Computed values

Within r²SCAN+rVV10, ordered Hg0.8Zn0.2Se (space group R3m, rhombohedral) is found to have a magnetic moment per atom of 0.00 μB per atom.

Within r²SCAN+rVV10, Bi2InTe4 (space group R-3m, rhombohedral) is found to have a heat of formation of -0.28 eV/atom.

Within r²SCAN+rVV10, the (11-2) surface of Ta3Ni7 (space group C2/m) (no spin) is found to have a surface energy γ of 2.94 J/m².

Within r²SCAN+U, Ba2MnO3 (space group C2/c) (remark: without scattering by spins) is found to have a κph,a (300 K, r2SCAN+U BTE) of 1.72 W/m·K, a r2SCAN+U phonon thermal conductivity in the b direction at 300 K from the Boltzmann transport equation of 1.92 W/m·K, a lattice thermal conductivity along the c axis at 300 K (BTE, r2SCAN+U) of 2.15 W/m·K, a r2SCAN+U Boltzmann-transport lattice thermal conductivity κl along the highest-κ direction at 300 K of 2.15 W/m·K and an average lattice thermal conductivity of the isotopically pure crystal at 300 K (BTE, r2SCAN+U) of 1.93 W/m·K.

Within DFT-r2SCAN, Ta2S (space group Pbcm, orthorhombic) is found to have a magnetic moment per atom of 0.00 μB per atom.

MgMoN2 (space group P63/mmc) was studied in DFT-r2SCAN, where its max. principal κL (300 K, BTE, r2SCAN) equals 67.26 W/m·K.

Cs2Th2S5 (space group Cmce) was studied in DFT-HSE06, where its calculated smallest direct band-gap energy Eg,dir equals 1.98 eV.

Within DFT-HSE06, BaZnAsF (space group P4/nmm, tetragonal) is found to have a κ_lat (a axis, 300 K, HSE06 BTE) of 4.19 W/m·K, a bb component of the lattice thermal conductivity tensor at 300 K (BTE with HSE06 force constants) of 4.19 W/m·K, a HSE06 κph(300 K) along the crystallographic c axis from the Peierls–Boltzmann equation of 2.84 W/m·K, a phonon mean free path at which the normalized cumulative κL reaches 0.5 (BTE with HSE06, T = 300 K) of 23.3 nm, a Tr(κL)/3 of the isotope-pure crystal at 300 K from the phonon Boltzmann equation with HSE06 of 3.77 W/m·K and a relative contribution of four-phonon processes to the scattering of heat-carrying modes at 300 K, from the Boltzmann transport equation with HSE06 of 6.7 %.